First-principles data

formula	symmetry	case	method	remark	result
Ga5P3As2	Cm	-	MACE-MPA-0 (machine-learned potential)	-	volume 21.9 Å^3/atom
BeGeN2	-	(110) slab, approximately 7 Å thick, indexed in the ordered unit cell, with Cd on the outermost Be sites	GGA-PBEsol	-	theoretical minimum direct band gap 0.781 eV
(10-10) hexagonal Ba2LaAg6 surface	P6/mmm, #191	film 7.2 angstroms in thickness	HSE12s	doubtful: it includes the strain energy of another functional's geometry	E_surf 0.61 J m⁻²
La2PtAs2	P63/mmc	-	PET-OMat-S (machine-learned potential)	-	lowest ω_opt(Γ) (< 0 if imaginary) 19.06 cm-1
Co7Ge3	C2/m	(110) surface, 14.3 Å film	HSE	-	theoretical band gap 0.00 eV
(100) orthorhombic La3Cu surface	Imm2, #44	film 9.0 angstroms in thickness	GGA-PBEsol	-	theoretical band gap 0.00 eV
(001) cubic SrIrSi surface	P2_13, #198	film 12.9 angstroms in thickness	SOGGA	-	density of states within about 0.2 eV of the Fermi energy 0.514 states/eV per atom
HfNbSeTe3	Pm	neutral Nb-on-Te antisite (site 2 of 3), 24-atom cell	rVV10	-	density of states within about 0.4 eV of the Fermi energy 0.519 states/eV per atom
orthorhombic La2Ru3CoGa4	C222, #21	ruthenium-site iridium (Ir_Ru) (site 2 of 3), 1 of 9 replaced	r²SCAN	-	lattice parameter along the a axis 6.197 angstrom; b 6.203 angstrom; length of lattice vector c 9.587 angstrom; average distance from the dopant site to its 4 nearest neighbors 2.482 angstrom; volume change per atom 0.056 %
Mg2Ir3Zn6	C2/m	(100) surface, 8.6 Å film	HSE	-	theoretical band gap 0.00 eV
TiRu2Ge	-	(110) slab, with a thickness of about 8 Å	GGA-PBEsol	-	work function φ 4.44 eV
Nb3WMo4	P4/mmm	V substituting for W, 1 in 4	r²SCAN	-	lattice parameter along the a axis 3.197 angstrom; length of lattice vector c 12.81 angstrom; average distance from the dopant site to its 8 nearest neighbors 2.729 angstrom; volume change per atom -0.486 %
(001) tetragonal CsO4Br surface	I4_1/amd, #141	film 7.4 angstroms in thickness	BLYP	-	E_vac − E_CBM 3.19 eV
(010) monoclinic Ca6O5F surface	C2/m, #12	film 15.2 angstroms in thickness	AM05	-	density of states within about 0.2 eV of the Fermi energy 0.119 states/eV per atom
ZrTaSi	I4/mmm	(001) surface, 7.3 Å film	PET-OMat-S (machine-learned potential)	-	E_surf 1.47 J m⁻²
(010) monoclinic Cs2OsO2F4 surface	C2/m, #12	film 6.3 angstroms in thickness	GGA-PBEsol	-	theoretical band gap 1.17 eV
orthorhombic CaMg5Pt6	Cmmm, #65	-	r²SCAN	-	volume 16.3 Å^3/atom
(001) orthorhombic MgSi2O5 surface	Cmcm, #63	film 4.8 angstroms in thickness	r²SCAN	-	E_vac − E_CBM 3.75 eV
monoclinic CsMgInAs2	C2/m, #12	neutral cesium monovacancy (V_Cs), 30-atom host supercell, chemical potentials taken from the elemental phases	GGA-PBEsol	-	formation enthalpy 2.49 eV
(010) monoclinic HfPtSi surface	P2_1/m, #11	film 7.8 angstroms in thickness	r2SCAN+SOC	doubtful: it includes the strain energy of another functional's geometry	E_surf 2.39 J m⁻²
rhombohedral Zn2In3AlO8	R-3m, #166	indium-site tin (Sn_In), 1 of 6 replaced	r²SCAN	-	energy of substitution 1.23 eV
rhombohedral Au	R-3m, #166	neutral monovacancy (V_Au), 27 atoms per supercell	rVV10	doubtful	density of states within about 0.4 eV of the Fermi energy 0.282 states/eV per atom
tetragonal Ta5Rh	P4/mmm, #123	-	PET-OMAD-S (machine-learned potential)	-	volume 17.0 Å^3/atom
cubic CoFe	Pm-3m, #221	iron-site rhodium (Rh_Fe), 1 of 16 replaced	SevenNet-l3i5 (machine-learned potential)	-	energy of substitution 0.24 eV